crystal; space group; case; method; remark; result
the reaction CH3CH(CH3)OH* → CH3C(CH3)OH* + H* on Mo(110) precovered with 10.7 F per nm²; -; 1.12 nm² cell; optB88-vdW//rev-vdW-DF2; "the same calculation in rev-vdW-DF2 missed its lab check on clean surfaces' barriers; the layer has a lower arrangement that the search missed; the barrier may be too high, as the path starts above the reactants' lowest state; the barrier may be too low, as DFT didn't follow the whole path"; reaction barrier measured from the adsorbed reactant 1.66 eV
reaction Pt(CH3)3(Cp)* → Pt(CH3)2(Cp)* + CH3* on Si-terminated PtSi(011) (axes b < a < c) precovered with 5.7 Cl per nm²; -; slab cell with a surface area of 1.58 nm²; harmonic transition-state theory on rev-vdW-DF2; "this method missed its lab check on clean surfaces' barriers; the surface itself rearranges; may be too fast, as any rise to the separated fragments isn't counted"; "decadic logarithm of the forward rate coefficient in s⁻¹ at 200 °C 0.6; decadic logarithm of the forward rate coefficient in s⁻¹ at 300 °C 2.5; decadic logarithm of the forward rate coefficient in s⁻¹ at 400 °C 3.8; base-10 logarithm of the reaction probability per incident gas molecule at 300 °C, if not blocked by the layer -11.9"
N(CH3)3* → CH3N(CH2)CH3* + H* on Al/Cu-terminated θ-CuAl2(101); -; -; rev-vdW-DF2; not checked against measurements; ΔE of reaction with adsorbates at infinite separation 0.36 eV
theta-Al2O3; C2/m; vacancy of Al, on the Al site with 4 O neighbours at a mean 1.77 Å, net spin 2 μB at charge -1 and 1 μB at charge -2, in a metastable form at charge -2; r2SCAN meta-GGA; this method missed its lab check; "(-1/-2) charge transition level above the VBM 1.52 eV; (-1/-2) charge transition level below the CBM 4.05 eV"
clean InP(110); -; "reaction CBr4(g) → CBr3* + Br* (dissociative adsorption; CBr3 goes to the P atom and Br to the In atom) at two top atoms that face each other across a trough (bare In and bare P), 1.47 nm² cell"; transition-state theory on rev-vdW-DF2//r2SCAN+rVV10; "r2SCAN+rVV10 missed its lab check on barriers; its electronic state is in doubt"; "log10 of the rate in s⁻¹ per unoccupied site for gas-phase reactant at 1 Torr crossing the barrier at 400 °C 1.4; log10 of the rate in s⁻¹ per unoccupied site for gas-phase reactant at 1 Torr crossing the barrier at 550 °C 1.6; log10 of the rate in s⁻¹ per unoccupied site for gas-phase reactant at 1 Torr crossing the barrier at 700 °C 1.8; log10 k (s⁻¹) for barrier crossing from the adsorbed state, 400 °C 8.4; log10 k (s⁻¹) for barrier crossing from the adsorbed state, 550 °C 9.4; log10 k (s⁻¹) for barrier crossing from the adsorbed state, 700 °C 10.1"
bare GaN(10-10); -; "surface N atom (bonded to 3 Ga, and to Ga of the adsorbate; level with the adsorbate-free surface's top heavy atom; one of 2 alike) beside reacted GaMe3 (split into CH3Ga (on Ga and N) and 2 × CH3 (on Ga)), coverage 1.01 per nm²"; r2SCAN on r2SCAN+rVV10 geometries; other products may be lower; "atoms-in-molecules (AIM) charge on N in the ground state -1.61 e; atoms-in-molecules (AIM) charge on N with the core vacancy present and its charge counted -1.35 e"
wurtzite GaN with Nd on 33.3% of the cation sites; -; stress-free, one quasi-random Ga32Nd16N48 cell, single domain; r2SCAN meta-GGA; not checked against measurements; "e33 piezoelectric coefficient 1.17 C/m²; e31 piezoelectric coefficient -0.74 C/m²; e15 piezoelectric coefficient -0.45 C/m²; effective e31 of a clamped film -1.30 C/m²"
the gas-phase protolysis Pt(MeCp)(CH3)3 + HBr → Pt(MeCp)(CH3)2Br + CH4; -; -; ωB97X-D3(BJ); -; "relative entropy ΔS of the singlet TS in step 2 of 2 at 298 K and 1 bar (separated reactants as zero) -152.3 J/(mol K); ΔE_ZPE (separated reactants → transition state of singlet step 2 of 2) 14.0 kJ mol⁻¹"
Zr(C2H5)Br3* + H* ⟶ ZrBr3* + C2H6* on the Al-terminated (110) slab of ZrAl3 in the D0₂₃ structure; -; -; r2SCAN+rVV10//rev-vdW-DF2; this method puts whole depositions too far uphill; ΔE of reaction with adsorbates at infinite separation 0.33 eV
vacuum-separated Hf0.5Zr0.5O2 (011) slab containing 12 cation planes and constructed from the non-centrosymmetric orthorhombic structure (space group Pca2_1); -; Ps along c, interleaved Hf and Zr atomic layers, each surface carrying 3 H2O and the positive one donating 1 H⁺ to the negative one, counts per 37 Å² cell; r2SCAN+rVV10; not checked against measurements; "mean metal–OH distance for OH bonded to 3 metal atoms at the positive polar face 2.26 angstrom; average Bader charge of OH coordinated to 3 cations on the positively polarized surface -0.69 e"
a-InGaZnO (In:Ga:Zn = 1:1:4); -; O atom (neighbours Ga at 1.83 Å (which has 4 O), Zn at 1.93 Å (4 O), Zn at 1.94 Å (4 O)), pristine structure from quench run 5, 1 eV line broadening, absolute energy scale set by the measured peak of ZnO; LAK with a full core hole on r2SCAN geometries; "not checked against measurements; a learned potential made the glass"; "O K-edge σ_abs at peak 1 of 3 1.10 Mb; σ_abs at O K-edge peak 2 of 3 0.56 Mb; O K-edge XAS peak height (absolute cross section, 3rd of 3 peaks) 0.45 Mb"
zircon (ZrSiO4); -; pair made of N at the O position and N at the O position, charge +1, spin 1/2, about C1 symmetry, nucleus: Zr with 7 O at 2.10 to 2.29 Å and 1 N at 2.43 Å, 3.3 Å from the atom with the most spin; HSE06 hybrid DFT; "a lower, rearranged state exists; the isotropic part is numerically unsure by about 3 MHz; the isotropic part lacks core polarization"; "zirconium-91 principal hyperfine coupling (smallest in magnitude) -22.6 MHz; ⁹¹Zr principal hyperfine coupling constant of intermediate magnitude -23.2 MHz; zirconium-91 principal hyperfine coupling (largest in magnitude) -39.8 MHz"